DFT results

Formula & Space group & Method & Remark & Magnetic moment [μB/atom] \\
\hline
ScSiBO₅ & C2/c & r2SCAN & - & 0.00 \\
titanium(III) sulfide & Cmc2₁ & r2SCAN & the magnetic order is undecided & 0.00 \\
RaCuBS₃ & C2/m & r2SCAN & - & 0.00 \\
BaAuGe₃ & I4mm & PBE & - & 0.00 \\